{"compound": "amorphous In-Ga-Zn oxide (In:Ga:Zn = 2:1:1)", "system": "O atom (neighbours Ga at 1.85 Å (which has 3 O), Zn at 1.93 Å (5 O), In at 2.07 Å (5 O); 2.33 Å from the defect) at an O vacancy (charge 0; the missing O was bonded to 1 In and 2 Ga; nearest metals Ga at 1.1 Å, Ga at 1.7 Å, In at 2.6 Å, In at 3.0 Å and Zn at 3.3 Å), 1 eV broadening, energy scale calibrated to ZnO's measured peak", "method": "r2SCAN with a full core hole", "remark": "such values missed their lab check; a learned potential made the glass", "onset of the O K-edge absorption (where the cross-section reaches 0.25 Mb) [eV]": 530.87, "centroid of the O K-edge absorption (over 528 to 548 eV) [eV]": 538.94, "peak energy of the O K-edge absorption (1st of 5 peaks) [eV]": 531.6, "peak energy of the O K-edge absorption (2nd of 5 peaks) [eV]": 534.7, "peak energy of the O K-edge absorption (3rd of 5 peaks) [eV]": 537.2, "peak energy of the O K-edge absorption (4th of 5 peaks) [eV]": 539.3}
{"compound": "HfC (hafnium carbide)", "space_group": "Fm-3m, no. 225", "system": "Os diffusion via vacancies, substitutional on the C site, paired with a C vacancy, chemical potentials limited by the elemental phases or spontaneous vacancy formation, competing compounds neglected", "method": "r2SCAN", "remark": "this method missed its lab check; diffusion in real samples may be far faster", "activation energy of diffusion with equilibrium vacancies (Hf-rich) [eV]": 2.28, "activation energy of diffusion with equilibrium vacancies (C-rich) [eV]": 3.72}
{"compound": "Si–Si bond rupture in aqueous medium with HF2⁻ as the etching species (silicon represented by the cluster SiH2(SiH3)–SiH3)", "system": "4 additional explicit water molecules, 1 M etchant, associative mechanism", "method": "DLPNO-CCSD(T)/CBS//B3LYP-D4 plus ωB97M-V/SMD solvation", "remark": "this method missed its lab check", "Gibbs energy barrier at 25 °C (largest rise from the reactants or any minimum reached first) [kJ/mol]": 120.4, "log10 of the Eyring rate per bond in s⁻¹ (25 °C, 1 mol/L of etchant)": -8.3}
{"compound": "16-formula-unit cell of α-PbO2-phase TiO2 containing 1 Nd and 1 Ta in place of Ti atoms", "system": "stress-free P1 structure, lowest-energy arrangement identified", "method": "r2SCAN+rVV10", "remark": "not checked against measurements; the α-PbO2-type cell is partly reconstructed; the α-PbO2-type cell's phonons weren't tested", "mean bond length of Ti [Å]": 1.939, "effective coordination number of Ti": 5.4, "mean bond length of Ta [Å]": 2.018, "effective coordination number of Ta": 6, "mean bond length of Nd [Å]": 2.319, "effective coordination number of Nd": 6.4}
{"compound": "isolated Ru adatom on Au(111) under 1.5% biaxial tensile strain", "method": "r2SCAN+rVV10", "distance to the nearest Au atom (at its lowest site) [Å]": 2.59, "height above the clean surface's outermost atom (at its lowest site) [Å]": 1.76, "Bader charge (at its lowest site) [e]": 0.45, "magnitude of its Hirshfeld spin moment (at its lowest site) [μB]": 2.82, "energy in the hcp hollow less that in the fcc hollow [eV]": 0.071}
{"compound": "Pca2₁ HfO2 with Sr on 6.25% and Nb on 12.5% of the cation sites", "system": "zero stress, one Hf26Nb4Sr2O64 SQS supercell, coherent switching path through the t-phase", "method": "PBEsol", "remark": "the same calculation in r2SCAN+rVV10 missed its lab check; the tetragonal structure is distorted; real films switch at far lower fields", "intrinsic coercive field from the path's steepest slope (forward) [MV/cm]": 12.1, "intrinsic coercive field from the path's steepest slope (backward) [MV/cm]": 14.6}
{"compound": "clean Rh(111) surface", "system": "band of the symmetric In-C stretch of CH3 bonded to In (one mode per cell) at the reacting site after the step InMe3 → InMe2* + Me*, computational cell 1.0 nm² in area", "method": "rev-vdW-DF2", "remark": "the product may have lower forms", "mean length of the stretching bonds [Å]": 2.213}
{"compound": "monoclinic zirconia", "system": "Ti-O pair (Ti_{Zr}–O_{i}), charge +1, spin 1/2, about C1 symmetry, nucleus: Ti with 7 O at 1.87 to 2.35 Å, part of the defect, 2.98 Å from the atom with the most spin", "method": "PBEsol on HSE06 geometries", "remark": "transition-metal guests' couplings missed their lab check", "isotropic ⁴⁷Ti hyperfine coupling a [MHz]": 0.38, "axial ⁴⁷Ti hyperfine coupling b (A∥ = a + 2b) [MHz]": 0.09}
{"compound": "a shorted capacitor of wurtzite Al0.67Sc0.33N (0001) between Pt(111) electrodes", "system": "8 cation planes thick, ordered alloy with zigzag chains of the rarer cation, fcc Pt strained to fit the film, abrupt single-domain model, with Nb in place of the metal of the electrode's first plane at its top interface, at the bottom electrode", "method": "RPBE on r2SCAN+rVV10 geometries", "remark": "the same calculation in r2SCAN+rVV10 missed its lab check; an electrode reconstructed; includes any change in the interface's bonding", "change in the electron barrier on polarization switching (pointing away from the electrode minus toward it) [eV]": -0.42}
{"compound": "Si0.5Ge0.5(100) with OH and H coadsorbed at the Si and Ge sites, respectively, of every dimer, on alternate sides of the row", "system": "Al atom (in C5H13AlO; bonded to 2 C and O, and to O of the surface) of reacted AlMe2(OiPr) (turned into C5H14AlO2 (with OH from the slab, on Si)), adsorbed at an areal density of 0.82/nm²", "method": "HSE06 ΔSCF on r2SCAN+rVV10 geometries", "remark": "not checked against measurements; one random arrangement of the alloy; other products may be lower", "core-level Al 2p3/2 binding-energy shift (relative to Al bonded to O and 2 C in gaseous AlMe2(OiPr)) [eV]": -1.84}
{"compound": "ferroelectric lithium tantalate", "space_group": "R3c, no. 161", "system": "P substitutional on Ta", "method": "HSE06", "remark": "the carriers may be the host's own; a charge may not be stable; the host's gap is unsure", "transition level above valence band (+4/+2) [eV]": 1.73, "transition level below conduction band (+4/+2) [eV]": 3.70}
{"compound": "polar orthorhombic (Pca21) ZrO2 with Ti on 12.5% of the cation sites", "system": "clamped to the polar phase's (111) plane at -2% biaxial strain, in its own lowest orientation, one quasi-random Zr28Ti4O64 cell", "method": "HSE06 on r2SCAN+rVV10 geometries", "remark": "not checked against measurements", "energy relative to the polar Pca21 film [meV per formula unit]": -0.6}
{"compound": "the intermediate in the aqueous cleavage of the Si-O bond of Si(NH2)(OH)2-OSiH3 (a cluster model of silicon oxynitride) by water (helped by NH3)", "system": "3 further explicit waters, etchant at 1 mol/L, associative path; at this point: adduct", "method": "ωB97M-V/SMD//B3LYP-D4", "Si-O Wiberg bond order (bond to the leaving group)": 0.54, "intrinsic atomic orbital charge on the central Si [e]": 1.82, "intrinsic atomic orbital charge on the leaving O [e]": -1.01}
{"compound": "Dy2O3", "space_group": "Ia-3", "system": "Mg on Dy's site, on the 8a site with 6 O neighbours at a mean 2.28 Å", "method": "HSE06", "remark": "the carriers may be the host's own; a charge may not be stable; not checked against measurements", "highest stable charge [e]": 3}
{"compound": "amorphous Al2O3 with 7.2 F per nm²", "system": "Cl atom (bonded to Ta, and to Al of the surface; Cl-Ta 2.62 Å, Cl-surface Al 2.19 Å) of intact adsorbed TaCl5, coverage 0.90 per nm²", "method": "PBEsol ΔSCF on r2SCAN+rVV10 geometries", "remark": "not checked against measurements; one small patch, and a learned potential made the glass; the surface is metastable, as it has a lower form; a bond of the surface opens", "core-level Cl 2p3/2 binding-energy shift (relative to Cl bonded to Ta in gaseous TaCl5, a mean over 5 such atoms) [eV]": 0.01}
{"compound": "transition state for N diffusion into Ni/Si-terminated NiSi(010)", "system": "axes b < a < c, the most weakly bound atom of an adsorbed layer of 10.4 N atoms/nm² (6 per cell), with the others left on the surface, between its most stable site on the surface and that up to 2.15 Å deep", "method": "rev-vdW-DF2", "remark": "the saddle leads to a state with a displaced host atom", "height of N above the clean surface's top atoms [Å]": -0.96, "distance from N to the nearest Si [Å]": 1.73, "distance from N to the nearest Ni [Å]": 1.87, "distance from N to the nearest other N of the layer [Å]": 2.53, "Bader charge of N [e]": -1.91}
{"compound": "an extra Pt atom in amorphous Al2O3", "system": "charge 0, mean over cells", "method": "DD-PBE0 on r2SCAN geometries", "remark": "not checked against measurements; a learned potential made the glass", "barrier to migrate 10 Å from its lowest site [eV]": 3.19}
{"compound": "amorphous InGaZnO4 with 6.9 OH per nm²", "system": "band of the O-H stretch of OH bonded to Al and In (one mode per cell) at the reacting site after the step O-H* + O-AlCl2* → (O)2AlCl* + HCl (earlier: AlCl3 monomer binds at O-H and loses Cl as HCl), 1.2 nm² cell", "method": "r2SCAN+rVV10", "remark": "such values missed their lab check in r2SCAN+rVV10; one small patch, and a learned potential made the glass; other bonds also changed, which the equation doesn't show; the product may have lower forms", "harmonic wavenumber [cm-1]": 3836, "anharmonic wavenumber (Morse estimate) [cm-1]": 3650, "harmonic wavenumber with D in place of H [cm-1]": 2793}
{"compound": "gas-phase oxidative insertion of Rh(cod)(acac) into CH3OH to form RhH(CH3O)(cod)(acac)", "system": "acac: acetylacetonate, cod: 1,5-cyclooctadiene", "method": "PW6B95-D3(BJ)//ωB97X-D3(BJ)", "remark": "the same calculation in ωB97M-V missed its lab check on transition metals' reaction enthalpies; a species has a lower, rearranged form", "reaction enthalpy at 298 K [kJ/mol]": 102.0}
{"compound": "Cu2O", "space_group": "Pn-3m", "system": "Na on Cu's site next to interstitial H, charge +1, atom: O with 1 H at 0.98 Å, 3 Cu at 1.90 to 1.96 Å and 1 Na at 2.32 Å, 1.0 Å from the defect", "method": "r2SCAN", "Bader charge of O (ground state) [e]": -1.25, "change in the Bader charge of O (from the perfect crystal) [e]": -0.15}
{"compound": "silicon-I", "system": "Ga-S pair (Ga_{Si}–S_{Si}), charge 0, spin 1/2, about C3v symmetry, nucleus: Si with 4 Si at 2.36 Å, 5.88 Å from the atom with the most spin, mean of 3 alike", "method": "PBEsol on HSE06 geometries", "remark": "probably depends on the cell's size", "net spin on the atom (in its Voronoi cell) [electrons]": 0.005}
{"compound": "one Pb atom on suspended single-layer 1T-TiS2 with a closest-spaced pair of V_S, one per face", "system": "at the energy maximum along the penetration reaction coordinate", "method": "r2SCAN+rVV10", "distance from the sheet's mid-plane [Å]": 0.81, "Bader charge of Pb [e]": 0.45, "shortest Pb-S distance [Å]": 2.77, "shortest Pb-Ti distance [Å]": 2.85, "deformation energy of the sheet [eV]": 1.86}
{"compound": "gas-phase addition reaction Ir[MeC(NMe)2](CO) + CH4 → IrH[MeC(NMe)2](CH3)(CO)", "system": "Me-amd: N,N'-dimethylacetamidinate", "method": "r2SCAN-D4//ωB97X-D3(BJ)", "remark": "the same calculation in ωB97M-V missed its lab check on transition metals' reaction enthalpies", "reaction enthalpy at 298 K [kJ/mol]": -104.3}
{"compound": "AlN (aluminum nitride)", "space_group": "P6_3mc, no. 186", "system": "Be_Al at an a-type edge threading dislocation, Burgers vector 1/3⟨11-20⟩, line along [0001], glide plane (1-100), core structure: 4 ring, one defect per 10.0 Å of line", "method": "r2SCAN", "remark": "this method missed its lab check in Si; the clean core has a lower form, which was corrected for", "binding energy to the dislocation (positive if they attract, Fermi level 0.56 eV above the valence band) [eV]": 2.29, "binding energy to the dislocation (positive if they attract, Fermi level 3.09 eV above the valence band) [eV]": 1.78}
{"compound": "the aqueous cleavage of the Si-H bond of SiH(SiH3)(OH)-H (a cluster model of silicon) by OH⁻", "system": "3 further explicit waters, etchant at 1 mol/L, associative path", "method": "r2SCAN-D4/SMD//B3LYP-D4", "remark": "this method missed its lab check; in ωB97M-V/SMD it lies below a neighboring minimum, so is no barrier from that side", "Gibbs energy of the third transition state relative to the separated reactants (H transfer, 25 °C) [kJ/mol]": -4.3}
{"compound": "atomic N adsorbed on Si/Ti-terminated Ti5Si3(0001)", "method": "RPBE//rev-vdW-DF2", "remark": "the same calculation in rev-vdW-DF2 missed its lab check; the program warned about an electronic state; an adsorbed atom has sunk below the surface", "formation energy (against NH3(g) and H2(g)) [eV]": -2.66}
{"compound": "amorphous indium gallium zinc oxide with an atomic ratio of In:Ga:Zn = 3:1:1", "system": "O atom (bonded to 2 In and 1 Ga; 2.77 Å from the defect) at an O vacancy holding one H (charge +1; as H on metal; the missing O was bonded to 3 In and 1 Zn; nearest metals In at 2.1 Å, In at 2.2 Å, Zn at 2.2 Å, In at 2.4 Å and Ga at 2.9 Å)", "method": "LAK on r2SCAN geometries", "remark": "such values missed their lab check; a learned potential made the glass", "quadrupole coupling C_Q of ¹⁷O [MHz]": 5.16}
{"compound": "[Bi(C2H3O2)(OH)(H2O)4]+ (solvent: water)", "system": "pentagonal pyramidal, singlet, ligand bound by 1 carboxyl O; ligand, in any protonation state: acetate", "method": "ωB97M-V/SMD//B3LYP-D4 with no outer waters", "Wiberg bond order from Bi to the ligand's carboxyl O": 0.35, "Wiberg bond order from Bi to hydroxide": 0.72, "lowest Wiberg bond order from Bi to water": 0.18, "highest Wiberg bond order from Bi to water": 0.29}
{"compound": "reaction Hf(HN(CH3)2)CpN* → HfCpN* + HN(CH3)2* on Hf/N-terminated HfN(100)", "method": "r2SCAN+rVV10//rev-vdW-DF2", "remark": "the same calculation in rev-vdW-DF2 missed its lab check", "activation barrier from the adsorbed reactant [eV]": 0.39}
{"compound": "Nb substituted for one Mo atom 0.1 Å beneath the Mo/Si-terminated tetragonal MoSi2(110) surface", "method": "rev-vdW-DF2", "height of Nb above the clean surface's top atoms [Å]": 0.08, "displacement of Nb from the lattice site [Å]": 0.18, "distance from Nb to the nearest Si [Å]": 2.65, "Bader charge of Nb [e]": 0.70, "largest displacement of a host atom [Å]": 0.05}
{"compound": "amorphous indium gallium zinc oxide with an atomic ratio of In:Ga:Zn = 2:3:1", "system": "Ga atom (neighbours O at 1.82, 1.84, 1.88 and 2.00 Å; nearest metal Ga at 3.01 Å; 4.82 Å from the defect) at an O vacancy (charge +1; the missing O was bonded to 1 In and 2 Ga; nearest metals Ga at 1.8 Å, In at 2.0 Å, Ga at 2.2 Å, Zn at 3.0 Å and In at 3.2 Å)", "method": "LAK on r2SCAN geometries", "remark": "a learned potential made the glass; this form is never the stable one in HSE06", "net s spin on the atom (in its PAW sphere) [electrons]": 0.003, "net p spin on the atom (in its PAW sphere) [electrons]": 0.003, "net d spin on the atom (in its PAW sphere) [electrons]": 0.001}
{"compound": "alpha-cristobalite SiO2 (101) surface carrying 4.9 × 10¹⁴ single silanols/cm²", "system": "band of the O-H stretch of hydrogen-bonded OH bonded to Si (one mode per cell) at the reacting site after the step B-O-H* + HfCl4 → B-O-HfCl3* + HCl (earlier: BCl3 binds at O-H and loses Cl as HCl, then H2O replaces the grafted group's Cl with OH, releasing HCl (twice)), computational cell 1.6 nm² in area", "method": "r2SCAN+rVV10", "remark": "the product may have lower forms", "mean length of the stretching bonds [Å]": 0.983, "Cartesian force constant between the bond's two atoms (along the bond) [eV/Å²]": 39.8, "hydrogen-bond length from H to O [Å]": 1.77}